First-principles data

a Σ13(510) grain boundary in copper with sulfur segregated to interstitial site 1 was studied in PET-MAD (a learned potential), where its segregation energy per defect equals -0.552 eV, its boundary energy equals 0.658 J/m² and its excess volume equals 0.674 Å.
the Σ3(111) GB in Cu with one vacancy at the large-volume site and one at the small-volume site, in a 3× supercell was studied in r2SCAN (relaxing), where its segregation energy per defect equals -0.0226 eV, its excess volume equals 0.996 Å and its specific resistance equals 0.368 fΩ m².
Within PET-MAD (a learned potential), a (10-13) ruthenium grain boundary doped with S interstitially in void 2 and substitutionally on the loosely packed Ru site is found to have a segregation energy per defect of -0.458 eV, a boundary energy of -0.0361 J/m² and an excess volume of 1.30 Å.
Within PET-MAD (a learned potential), the Σ9(114) copper grain boundary containing an interstitial carbon impurity at position 1 is found to have a segregation energy per defect of -0.104 eV, a boundary energy of 0.624 J/m² and an excess volume of 0.440 Å.